At the transition-state theory on r2SCAN+rVV10 level, the reaction Ru(tmm)(CO)3 → Ru(tmm)(CO)2* + CO (Ru(tmm)(CO)3 = tricarbonyl(trimethylenemethane)ruthenium) at a full inhibitor layer of aniline (bound by aniline → aniline*; 3.3 per nm²) on a-HfO2 with 6.7 F/nm² (1.19 nm² cell, gas at 10 Pa) (remark: not checked against measurements; from a constrained structure, not a true saddle; one patch of a glass that a learned potential made; the slab has a lower form; with estimated vibrations) shows a log10 of the net rate per site in s⁻¹, ignoring competing reactions (150 °C) of -24.5, a log10 of the net rate per site in s⁻¹, ignoring competing reactions (250 °C) of -20.1 and a log10 of the net rate per site in s⁻¹, ignoring competing reactions (350 °C) of -17.0.